With r²SCAN+rVV10, we obtain for MgSnTe$_{2}$ in P3m1 a rms displacement at 298 K (Mg, c) of 0.139 Å, a rms displacement at 298 K (Mg, perpendicular to c) of 0.137 Å, a rms displacement at 298 K (Sn, c) of 0.137 Å, a rms displacement at 298 K (Sn, perpendicular to c) of 0.144 Å, a rms displacement at 298 K (Te, c) of 0.131 Å and a rms displacement at 298 K (Te, perpendicular to c) of 0.129 Å. With r²SCAN with spin–orbit coupling, we obtain for greenockite (CdS) a undoped Seebeck coefficient (a, 900 K) of -673 μV/K and a undoped Seebeck coefficient (c, 900 K) of -702 μV/K.